Computed values

Q: What does DFT (PBEsol) give for Y-substituted Pbca HfO2 (antipolar orthorhombic), Y/(all cations) = 6.25%, compensating O vacancy site fraction = 1.56% (Hf30Y2O63 SQS supercell, one configuration, matched to the polar phase's (111) plane at +3% biaxial strain, own lowest-energy orientation) (remark: not checked against measurements)?
A: The relative energy with respect to the ferroelectric Pca2_1 film is -2.5 meV per formula unit.

Q: What does harmonic transition-state theory on RPBE//rev-vdW-DF2 give for the reaction SiIOCH(CH3)2* → SiOCH(CH3)2* + I* on Si/Ti-terminated Ti5Si3(0001) (remark: the program warned about an electronic state)?
A: The log10(k1/s⁻¹), forward step, T = 200 °C is 5.2, the log10(k1/s⁻¹), forward step, T = 300 °C is 6.5, the log10(k1/s⁻¹), forward step, T = 400 °C is 7.5 and the log10 of the site-normalized backward rate constant in s⁻¹ at unit coverages, 300 °C is -0.1.

Task: estimate the r²SCAN on HSE06 geometries result for a pair made of Ga incorporated on the Al sublattice and the Cu interstitial in α-Al2O3 (charge +3, spin 1, about C1 symmetry, nucleus: O with 1 Cu at 1.90 Å, 3 Al at 1.90 to 2.11 Å and 1 Ga at 2.20 Å, 1.9 Å from the atom with the most spin).
Answer: ¹⁷O nuclear quadrupole coupling e²Qq/h -3.54 MHz and spin density integrated over the atom's Voronoi cell 0.167 electrons

Task: estimate the r²SCAN with semicore states result for a Ga atom (bonded to 4 O at 1.82 to 1.85 Å) in amorphous 1:4:1 indium-gallium-zinc oxide (defect-free, melt-quenched sample 6) (remark: such values missed their lab check; a learned potential made the glass; the sign means little, as η is near 1).
Answer: C_Q (e²qQ/h) of ⁷¹Ga -10.1 MHz

Task: estimate the PBE0-D3(BJ)//ωB97X-D3(BJ) result for the insertion reaction MoF5 + SiF2 → Mo(SiF3)F4 in the gas phase (remark: the same calculation in ωB97M-V missed its lab check on transition metals' reaction enthalpies).
Answer: 298 K reaction enthalpy -198.1 kJ/mol

Q: What does PBEsol on HSE06 geometries give for Y on Al's site next to interstitial N in wurtzite AlN (space group P63mc) (charge +1, spin 1, about C1 symmetry)?
A: The summed spin population Σρ(Al) is 0.15 electrons, the summed spin population Σρ(N) is 1.79 electrons and the summed spin population Σρ(Y) is 0.06 electrons.

Task: estimate the LAK with a full core hole on r²SCAN geometries result for an O atom (neighbours Ga at 1.78 Å (which has 4 O), Ga at 1.79 Å (4 O); 3.26 Å from the defect) at an O vacancy (charge 0; the missing O was bonded to 1 In and 2 Ga; nearest metals Ga at 1.4 Å, In at 2.0 Å, Ga at 2.7 Å, Ga at 2.9 Å and Ga at 3.3 Å) in a-In-Ga-O (cation ratio In:Ga = 1:5) (convolved with a 1 eV broadening function, energies calibrated on the observed peak of ZnO) (remark: not checked against measurements; a learned potential made the glass).
Answer: peak absorption cross section at the oxygen K edge (1st peak out of 3) 0.94 Mb, X-ray absorption cross-section σ at the 2nd of 3 O K-edge peaks 0.41 Mb and O K-edge NEXAFS cross section at the 3rd of 3 maxima 0.45 Mb

Q: What does PBE0-D3(BJ)/SMD//B3LYP-D4 give for Si–N bond scission by NH4⁺/HF2⁻ in water for the Si(NHSiH3)F2-NHSiH3 cluster model of silicon nitride (reactants plus 3 explicit H2O, preformed etchant complex conc. 1 M, associative mechanism, alt. to lowest path found) (remark: this method missed its lab check; ωB97M-V's Si-N barriers are far below those from measured etch rates)?
A: The Gibbs free energy barrier at 25 °C (largest rise from the reactants or any preceding minimum) is 36.8 kJ/mol.

Task: estimate the r²SCAN+rVV10 result for a tetragonal PbZr0.5Ti0.5O3(001) thin film (space group P4mm) with gold (001) top and bottom electrodes shorted together (17 cation planes thick, ending in PbO, ordered alloy, fcc Au strained to fit the film, abrupt single-domain model) (remark: the same calculation in HSE06 missed its lab check).
Answer: electron barrier height for polarization directed away from the interface 2.21 eV, electron Schottky barrier height with polarization pointing toward the interface 1.04 eV, Schottky barrier for holes ΦBp (P away from the contact) 0.62 eV and hole SBH at the interface on the head side of the polarization vector 1.78 eV

Task: estimate the ωB97X-D3(BJ) result for the gas-phase adduct of Al(CH3)3 with PH3 preceding protonolysis to Al(CH3)2(PH2) and CH4 (total electron spin 0).
Answer: separation of the hydrogen and carbon atoms between which the reaction forms a bond 3.89 Å and Mayer bond order of the H–C bond formed in the reaction 0.00

Task: estimate the DFT (r2SCAN) result for a Zn atom (bonded to 4 O; 2.43 Å from the defect) at interstitial H (charge -1; as a hydroxyl; nearest metals Zn at 2.4 Å, Zn at 2.5 Å, Zn at 2.5 Å, Zn at 2.8 Å and Zn at 3.1 Å) in amorphous Ga-Zn oxide (Ga:Zn = 1:5) (remark: not checked against measurements; a learned potential made the glass; it may ionize in a larger cell; metals trap two of the electrons, and in HSE06 such forms are almost never as stable as charge +1; without the cell's charged background, about 0.2 eV higher per unit of positive charge; with the core hole its sign may differ).
Answer: initial-state zinc 1s core-electron binding energy minus its mean value in the film without defects -0.06 eV and initial-state ΔBE(Zn 1s) vs. the same atom without the defect 0.09 eV

Task: estimate the r²SCAN+rVV10 result for a metal-ferroelectric-metal stack of (001)-oriented Pca2_1 Hf0.5Zr0.5O2 and Si-terminated CoSi2(001) at zero bias (8 cation planes thick, ordered alloy, fluorite-type CoSi2 strained to fit the film, abrupt single-domain model, polarization counted from cubic fluorite, with 1/2 O added and 1/2 H added for each outermost cation at its top interface, polarized away from the top interface, planes counted from the interface that the polarization points away from) (remark: not checked against measurements; the electrode is strained by up to 5.1%; an electrode reconstructed).
Answer: cation–anion polar displacement along the film normal in cation plane 7 0.25 Å

Q: What does BEEF-vdW on rev-vdW-DF2 geometries give for an ordered monolayer of the aminosilane C8H21NSi (O-H* + R-SiMe2(NMe2) → O-SiMe2R* + HNMe2, R = butyl) on ZrO2(-111) (monoclinic), hydroxylated, 4.5 bridging OH·nm⁻² (surface density 2.25 molecules per nm², 1 in each cell) (remark: not checked against measurements; includes a rearrangement of the surface)?
A: The per-molecule reaction energy ΔEr (from the uncoated surface and gaseous reactant, ΔEr < 0 favorable) is -1.03 eV.

Q: What does DFT (PBEsol) give for Ga/1T-PtS2 monolayer (single adatom) (remark: the same calculation in r2SCAN+rVV10 missed its lab check on barriers)?
A: The ΔE_hop, easy direction is 0.184 eV.

Task: estimate the rev-vdW-DF2 result for Mo(111) with subsurface interstitial H (most favorable subsurface site in the top 2.15 Å for the most weakly adsorbed atom at a coverage of 15.5 H atoms per nm² (8 per supercell), the rest left on the surface).
Answer: greatest distance moved by a host atom under the combined influence of the cell's H atoms 0.53 Å and host-lattice strain energy per cell due to all H atoms 1.36 eV

Task: estimate the rev-vdW-DF2 result for the elementary step *Ni(CH2CHCH2) → *Ni(CH2CHCH) + *H on the Ni/Si-terminated (010) facet of NiSi in the cell setting with b < a < c (remark: this method missed its lab check).
Answer: Ea from the adsorbed reactant 0.77 eV

Task: estimate the binary-encounter-Bethe (BEB) theory on G0W0 levels//ωB97X-D3(BJ) result for gaseous AlH(NMe3) (name: hydrido(trimethylamine)aluminium) (remark: this method missed its lab check).
Answer: maximum total electron ionization cross section σ_max 16.2 Å²

Q: What does PBE0-D3(BJ)/SMD//B3LYP-D4 with 12 explicit outer waters give for the aqueous half-reaction [Ir(NH3)2(H2O)4]⁴⁺ + e⁻ ⇌ [Ir(NH3)2(H2O)4]³⁺ (remark: the method's mean absolute error on like measurements is 0.19 V; a species often fell apart among outer waters)?
A: The standard redox potential (vs. SHE) is 1.89 V.

Q: What does DFT (r2SCAN) give for a freestanding 0.44-nm-thick (100)-oriented thin film of N1 Ta1 (space group Fm-3m) (conduction along [001] at 300 K, 2 atomic planes thick) (remark: not checked against measurements)?
A: The ballistic conductance divided by width (Gb/W) is 8.77 G₀/nm, the conductance per unit cross-section in the ballistic limit is 1.54 ×10¹⁵ S/m², the ballistic conductance per area normalized to the bulk value is 1.04 and the conductivity relative to bulk at the same constant relaxation time is 0.880.

Q: What does rev-vdW-DF2 give for CH2C(O)CHCC on the (100) surface of rhodium?
A: The q_ads (Bader) is -0.86 e, the work function change upon adsorption at one adsorbate per 1.16 nm² is -0.30 eV and the top harmonic vibrational frequency of the adsorbed species is 3097 cm⁻¹.

Task: estimate the RPBE//rev-vdW-DF2 result for Ni(dmap)2 adsorbed on Al/Ni-terminated NiAl(110) precovered with 11.0 H per nm² (1.64 nm² cell, dmap: 1-dimethylamino-2-propoxide) (remark: the same calculation in rev-vdW-DF2 missed its lab check on clean surfaces).
Answer: adsorbate binding energy (negative = attractive) -0.06 eV and shift in adsorption energy vs. the clean surface (positive if weaker) 0.23 eV

Q: What does one-shot HSE06 on r²SCAN+rVV10 orbitals and geometries give for a free-standing (101) slab of polar orthorhombic (Pca21) Hf0.5Zr0.5O2 with 12 cation layers (polar axis: c, ordering: alternate Hf/Zr planes, supercell: 1×2, O²⁻ transferred from negative to positive face: 1 per 74 Å²) (remark: not checked against measurements; the k-mesh can miss a band edge)?
A: The EA (bulk band edge, positive polar face) is 1.93 eV.

Q: What does HSE06 on r²SCAN geometries give for an O atom (bonded to 1 Ga and 2 Zn; 2.86 Å from the defect) at an O vacancy holding one H (charge +1; as H on metal; the missing O was bonded to 1 Ga and 2 Zn; nearest metals Zn at 1.8 Å, Ga at 1.8 Å, Ga at 2.8 Å, Zn at 2.9 Å and Zn at 3.4 Å) in amorphous 1:3:6 indium-gallium-zinc oxide (remark: such values missed their lab check; a learned potential made the glass)?
A: The ¹⁷O NMR quadrupolar coupling parameter C_Q is -3.70 MHz.

Task: estimate the r²SCAN+rVV10 result for the band of the antisymmetric C-H stretch of CH3 bonded to N (the 2nd highest in wavenumber of 3 such; 12 modes per cell) at the reacting site after the step Hf(NMe2)4 → Hf(NMe2)3* + NMe2* on bare GaN(10-10) surface (cell covering 1.0 square nanometres) (remark: the product may have lower forms).
Answer: intensity-weighted mean harmonic frequency 3006 cm⁻¹, ν_anh (Morse estimate) 2872 cm⁻¹ and ν̃_harm with H replaced by ²H 2225 cm⁻¹